First-principles data

AgCd$_2$Fe (P4/mmm), biaxial ε$_∥$ = +2%, (001) plane by LDA => magnetic moment 0.6 Bohr magnetons per atom
Au$_3$Hf$_2$Mg (P4/mmm), under 10 GPa by N12 (remark: without LO-TO splitting) => maximum zone-center phonon frequency (no LO-TO splitting) 285 cm⁻¹
Ni$_3$Nb (Pmmn), biaxial ε$_∥$ = +1.6%, (010) plane by r²SCAN => maximum distance from Nb to its first-shell neighbors 2.648 Å, strain perpendicular to the (010) plane -1.145 %
Mo$_3$TeS$_8$ (R$\bar{3}$m) by r2SCAN+rVV10 => density ρ 4.471 g/cm³, mean NN distance 2.464 Å, length of lattice vector a 6.996 Å, c 17.66 Å, mean interatomic distance between tellurium and its 6 nearest neighbouring atoms 2.528 Å, mean interatomic distance between molybdenum and its 6 nearest neighbouring atoms 2.459 Å